At the PBEsol (partly with r²SCAN force constants) + T-matrix and Boltzmann transport level, Na in an interstitial position (Na_i) in Si (charge +1, no free-carrier scattering, 1e20 defects/cm³) (remark: the same calculation in r2SCAN missed its lab check on dopants that give free carriers) shows a lattice thermal conductivity (LTC) at T = 200 K of 154 W/(m·K), a lattice thermal conductivity (LTC) at T = 400 K of 69.3 W/(m·K) and a lattice thermal conductivity (LTC) at T = 600 K of 45.4 W/(m·K).

At the HSE06 (partly with r²SCAN force constants) + T-matrix and Boltzmann transport level, O substituting for C (OC) in 3C-SiC (charge +1, 1 unpaired electron, no free-carrier scattering, 1e20 defects/cm³) (remark: the same calculation in r2SCAN missed its lab check on dopants that give free carriers; the defect's scattering is probably a little low; leaves out scattering by the defect's spin or reorientation) shows a lattice thermal conductivity (LTC) at T = 200 K of 388 W/(m·K), a lattice thermal conductivity (LTC) at T = 400 K of 219 W/(m·K) and a lattice thermal conductivity (LTC) at T = 600 K of 153 W/(m·K).

At the r²SCAN + T-matrix and Boltzmann transport level, Pt on C's site in C (Fd-3m) (charge +1, 1 unpaired electron, no free-carrier scattering, 1e20 defects/cm³) (remark: this method missed its lab check on dopants that give free carriers; leaves out scattering by the defect's spin or reorientation; rough, as its electronic state depends on the k-points; the force constants are rough) shows a lattice thermal conductivity (LTC) at T = 200 K of 365 W/(m·K), a lattice thermal conductivity (LTC) at T = 400 K of 366 W/(m·K) and a lattice thermal conductivity (LTC) at T = 600 K of 354 W/(m·K).

According to r²SCAN + T-matrix and Boltzmann transport, Cu substituting for Al (CuAl) in alpha-Al2O3 (neutral, 2 unpaired electrons, 1e20 defects/cm³, averaged over directions) (remark: this method missed its lab check; leaves out scattering by the defect's spin or reorientation) has a lattice thermal conductivity (LTC) at T = 200 K of 61.7 W/(m·K), a lattice thermal conductivity (LTC) at T = 400 K of 24.7 W/(m·K) and a lattice thermal conductivity (LTC) at T = 600 K of 16.1 W/(m·K).

At the r²SCAN + T-matrix and Boltzmann transport level, As substituting for O (AsO) in corundum-type Ga2O3 (charge -1, no free-carrier scattering, 1e20 defects/cm³, averaged over directions) (remark: this method missed its lab check on dopants that give free carriers; the defect's scattering is probably a little low) shows a lattice thermal conductivity (LTC) at T = 200 K of 16.5 W/(m·K), a lattice thermal conductivity (LTC) at T = 400 K of 8.93 W/(m·K) and a lattice thermal conductivity (LTC) at T = 600 K of 6.31 W/(m·K).

According to r²SCAN + T-matrix and Boltzmann transport, C substituting for O (CO) in MgO (neutral, 2 unpaired electrons, 1e20 defects/cm³) (remark: this method missed its lab check; leaves out scattering by the defect's spin or reorientation; the change in the bonds probably reaches beyond the atoms calculated) has a lattice thermal conductivity (LTC) at T = 200 K of 67.6 W/(m·K), a lattice thermal conductivity (LTC) at T = 400 K of 33.7 W/(m·K) and a lattice thermal conductivity (LTC) at T = 600 K of 21.8 W/(m·K).

According to PBEsol (partly with r²SCAN force constants) + T-matrix and Boltzmann transport, Au substituting for In (AuIn) in InP (neutral, 2 unpaired electrons, 1e20 defects/cm³) (remark: the same calculation in r2SCAN missed its lab check; leaves out scattering by the defect's spin or reorientation; from a small supercell, whose images affect the defect strongly; sensitive to a small gap between the defect's levels) has a lattice thermal conductivity (LTC) at T = 200 K of 17.9 W/(m·K), a lattice thermal conductivity (LTC) at T = 400 K of 11.1 W/(m·K) and a lattice thermal conductivity (LTC) at T = 600 K of 8.05 W/(m·K).

According to r²SCAN + T-matrix and Boltzmann transport, Cl substituting for As (ClAs) in GaAs (neutral, Cl relaxed off the site, 1e20 defects/cm³) (remark: this method missed its lab check; rough, as an atom is too loosely held to be harmonic) has a lattice thermal conductivity (LTC) at T = 200 K of 16.6 W/(m·K), a lattice thermal conductivity (LTC) at T = 400 K of 11.2 W/(m·K) and a lattice thermal conductivity (LTC) at T = 600 K of 8.58 W/(m·K).

According to HSE06 (partly with r²SCAN force constants) + T-matrix and Boltzmann transport, Ta substituting for Zn (TaZn) in ZnInGaO4 (#160) (ordered model, charge +3, no free-carrier scattering, 1e20 defects/cm³, averaged over directions) (remark: the same calculation in r2SCAN missed its lab check on dopants that give free carriers; the defect's scattering is probably a little low; the real, disordered material conducts heat much less well) has a lattice thermal conductivity (LTC) at T = 200 K of 25.1 W/(m·K), a lattice thermal conductivity (LTC) at T = 400 K of 12.7 W/(m·K) and a lattice thermal conductivity (LTC) at T = 600 K of 8.71 W/(m·K).

According to HSE06 (partly with r²SCAN force constants) + T-matrix and Boltzmann transport, a vacancy on As's site in AlAs (charge +3, no free-carrier scattering, 1e20 defects/cm³) (remark: the same calculation in r2SCAN missed its lab check on dopants that give free carriers; the defect's scattering is probably a little low; a lower structure may have been missed; this charge state may not be the stable one) has a lattice thermal conductivity (LTC) at T = 200 K of 28.3 W/(m·K), a lattice thermal conductivity (LTC) at T = 400 K of 18.4 W/(m·K) and a lattice thermal conductivity (LTC) at T = 600 K of 14.4 W/(m·K).

According to r²SCAN + T-matrix and Boltzmann transport, Si substituting for Sn (SiSn) in rutile SnO2 (neutral, 1e20 defects/cm³, averaged over directions) (remark: this method missed its lab check) has a lattice thermal conductivity (LTC) at T = 200 K of 58.7 W/(m·K), a lattice thermal conductivity (LTC) at T = 400 K of 28.4 W/(m·K) and a lattice thermal conductivity (LTC) at T = 600 K of 18.7 W/(m·K).

According to r²SCAN + T-matrix and Boltzmann transport, Pd substituting for Si (PdSi) in zinc-blende GeSi (#216) (ordered model, neutral, 1e20 defects/cm³) (remark: this method missed its lab check; may not be converged in the phonon mesh; rough, as its electronic state depends on the k-points; the real, disordered material conducts heat much less well; rough, as an atom is too loosely held to be harmonic) has a lattice thermal conductivity (LTC) at T = 200 K of 20.1 W/(m·K), a lattice thermal conductivity (LTC) at T = 400 K of 16.9 W/(m·K) and a lattice thermal conductivity (LTC) at T = 600 K of 14.5 W/(m·K).

At the HSE06 (partly with r²SCAN force constants) + T-matrix and Boltzmann transport level, Cl on P's site in zinc-blende BP (F-43m) (charge +2, no free-carrier scattering, 1e20 defects/cm³) (remark: the same calculation in r2SCAN missed its lab check on dopants that give free carriers; from a small supercell, whose images affect the defect strongly) shows a lattice thermal conductivity (LTC) at T = 200 K of 291 W/(m·K), a lattice thermal conductivity (LTC) at T = 400 K of 144 W/(m·K) and a lattice thermal conductivity (LTC) at T = 600 K of 103 W/(m·K).

According to PBEsol (partly with r²SCAN force constants) + T-matrix and Boltzmann transport, B on P's site in zinc-blende GaP (F-43m) (charge -2, no free-carrier scattering, 1e20 defects/cm³) (remark: the same calculation in r2SCAN missed its lab check on dopants that give free carriers; the defect's scattering is probably a little low) has a lattice thermal conductivity (LTC) at T = 200 K of 114 W/(m·K), a lattice thermal conductivity (LTC) at T = 400 K of 52.9 W/(m·K) and a lattice thermal conductivity (LTC) at T = 600 K of 33.0 W/(m·K).

According to PBEsol (partly with r²SCAN force constants) + T-matrix and Boltzmann transport, O in an interstitial position (O_i) in GaN (neutral, 1e20 defects/cm³, averaged over directions) (remark: the same calculation in r2SCAN missed its lab check; rough, as an atom is too loosely held to be harmonic) has a lattice thermal conductivity (LTC) at T = 200 K of 125 W/(m·K), a lattice thermal conductivity (LTC) at T = 400 K of 76.7 W/(m·K) and a lattice thermal conductivity (LTC) at T = 600 K of 56.6 W/(m·K).

According to HSE06 (partly with r²SCAN force constants) + T-matrix and Boltzmann transport, O on N's site in wurtzite AlN (P63mc) (charge -1, O relaxed off the site, no free-carrier scattering, 1e20 defects/cm³, averaged over directions) (remark: the same calculation in r2SCAN missed its lab check on dopants that give free carriers; the defect's scattering is probably a little low) has a lattice thermal conductivity (LTC) at T = 200 K of 142 W/(m·K), a lattice thermal conductivity (LTC) at T = 400 K of 96.3 W/(m·K) and a lattice thermal conductivity (LTC) at T = 600 K of 72.5 W/(m·K).